First-principles data

| formula | symmetry | system | functional | remark | distance from the Mo atom to its nearest neighbour, As (charge 0) [Å] | displacement of the Mo atom from the lattice site (charge 0) [Å] |
|---|---|---|---|---|---|---|
| In3AlAs4 | P-43m | In-site Mo (Mo_In), alloy with an ordered atomic arrangement | r2SCAN+rVV10 | this charge state isn't settled | 2.52 | 0.05 |